First-principles data

r2SCAN+U gives NaCrF$_4$ [P2$_1$/c] a largest atomic moment of 2.35 μB, a magnetisation of 0.00 T and a lead of parallel spins over the best other order of -3 meV per magnetic atom.
DFT-r2SCAN gives MgVN$_2$ [R$\bar{3}$m] a largest atomic moment of 0.83 μB, a magnetisation of 0.00 T, a size of the spin polarisation at Fermi level of 0.0 % and a lead of parallel spins over the best other order of -8 meV per magnetic atom.
DFT-r2SCAN gives KCo2Sn2 [I4/mmm] a largest atomic moment of 1.92 μB, a magnetisation of 0.41 T, a size of the spin polarisation at Fermi level of 20 % and a lead of parallel spins over the best other order of 1 meV per magnetic atom.
DFT-r2SCAN predicts that ordered CrAs$_{0.5}$P$_{1.5}$ [P2$_1$] has a largest atomic moment of 2.27 μB, a magnetisation of 0.00 T and a lead of parallel spins over the best other order of -146 meV per magnetic atom.
r2SCAN+U+rVV10 predicts that RbMnWBr6 [Pmma] has a largest atomic moment of 4.55 μB and a magnetisation of 0.30 T.
r2SCAN+U predicts that Ce2UO6 [Immm] (remark: the magnetic order is undecided) has a largest atomic moment of 0.92 μB, a magnetisation of 0.19 T, a size of the spin polarisation at Fermi level of 100 % and a lead of parallel spins over the best other order of 3 meV per magnetic atom.
DFT-HSE06 predicts that LiCo2O4 [I41/amd] has a largest atomic moment of 1.01 μB, a magnetisation of 0.19 T and a lead of parallel spins over the best other order of 11 meV per magnetic atom.
DFT-r2SCAN predicts that ScFe$_6$P$_4$ [P$\bar{6}$m2] has a largest atomic moment of 2.25 μB, a magnetisation of 0.00 T, a size of the spin polarisation at Fermi level of 0.0 % and a lead of parallel spins over the best other order of -55 meV per magnetic atom.
r2SCAN+U+rVV10 gives Ni(OH)$_3$·H$_2$O [Pc] a largest atomic moment of 1.06 μB, a magnetisation of 0.18 T and a lead of parallel spins over the best other order of 3 meV per magnetic atom.
r2SCAN+rVV10 predicts that MgMn$_3$Te$_4$ [I$\bar{4}$2m] has a largest atomic moment of 4.32 μB, a magnetisation of 0.00 T and a lead of parallel spins over the best other order of -224 meV per magnetic atom.
r2SCAN+U+rVV10 predicts that ordered CsCrBr$_{2.5}$Cl$_{0.5}$ [Cmmm] has a largest atomic moment of 3.60 μB, a magnetisation of 0.31 T and a lead of parallel spins over the best other order of 4 meV per magnetic atom.
DFT-r2SCAN predicts that NaCaFeN$_2$ [P2$_1$2$_1$2$_1$] has a largest atomic moment of 3.17 μB, a magnetisation of 0.00 T and a lead of parallel spins over the best other order of -649 meV per magnetic atom.